Task: estimate the HSE06 result for a Pb_In center in Y4InSnC2 (P-6m2) (1 of 4 replaced) (remark: doubtful).
Answer: substitutional energy -0.7 eV